Computed values

We ran DFT (r2SCAN) on Hf at the Σ17 (410) symmetric tilt grain boundary ([001] tilt axis) in fcc Cu (substituting for Cu 2.2 Å from the boundary plane, one solute atom per 0.79 nm²) (remark: this method missed its lab check) and found that its segregation energy from a substitutional site in bulk Cu (negative if bound) is -0.23 eV.